Task: estimate the DFT (PBEsol) result for ScBN2 (space group Pmn21) (remark: doubtful).
Answer: static permittivity 21.4

Q: What does DFT (PBEsol) give for Ba2BiNbO6 (space group I4/m)?
A: The static permittivity is 119.3.